DFT results

compound & symmetry & system & method & remark & result \\
\hline
monoclinic Al2 As1 In2 N3 & Pm & under biaxial strain of -3% in the (001) plane, other dimensions fixed & r2SCAN & without LO-TO splitting & maximum zone-center phonon frequency (no LO-TO splitting) 702 1/cm \\
trigonal O9 Sn1 Sr3 Ti2 & P-3m1 & ε = -3.6% along [11-20], all other strain components zero & GW (G0W0@r2SCAN) & - & calculated bandgap 4.46 eV \\
orthorhombic Co3 Ga1 Mn2 & Cmmm & - & PBEsol & - & aggregate compressional wave velocity VP 6.425 km/s; shear sound speed (polycrystalline) 3.477 km/s; Debye temperature from elastic constants 516.8 K \\
monoclinic Nb2 O6 Pb1 & C2/m & +1.5% (001) biaxial strain & HSE06 & without LO-TO splitting & maximum zone-center phonon frequency (no LO-TO splitting) 860 1/cm \\
AgAl7 & Fmmm & - & PBEsol & - & atomic volume 16.3 Å3/atom \\
tetragonal Nb2 Ni1 Si2 & P4/mbm & - & r2SCAN & - & average DOS within approximately ±0.2 eV of the Fermi level 0.562 states/eV per atom \\
MgV2S2O4 & C2/m & - & HSE06 & - & calculated bandgap 2.39 eV \\
monoclinic As2 W1 & C2/m & uniaxial strain ∥ [010]: +1% & OFR2 & - & calculated bandgap 0.00 eV \\
monoclinic Cu2 Ga1 Ni1 Pt2 & P2/m & - & HSE06 & - & atomic volume 13.1 Å3/atom \\
orthorhombic In3 Pd1 Pt2 Zn3 Zr3 & Imm2 & at 20 GPa & PBEsol & - & lowest q = 0 optical phonon frequency ν_opt (minus sign if imaginary) 39.10 1/cm \\
In4GaAsBi4 & Imm2 & - & PBEsol & - & Debye temperature from elastic constants 154.3 K \\
monoclinic La1 O6 Pb1 Sr1 Ta1 & Cm & - & HSE06 & without LO-TO splitting & maximum zone-center phonon frequency (no LO-TO splitting) 782 1/cm \\
hexagonal Mg1 Pd1 Sr1 & P-6m2 & - & PBEsol & - & formation enthalpy -0.39 eV/atom \\
rhombohedral ordered Mg0.2Hg0.2Zn0.6Se & R3m & - & HSE06 & - & calculated minimum direct band gap 1.302 eV \\
Cu2InAlTe4 & I-4 & - & PBEsol & - & Debye temperature from elastic constants 219.1 K \\
B19 MoPt & - & uniaxial strain ∥ [001]: +1% & LAK & - & atomic volume 15.7 Å3/atom \\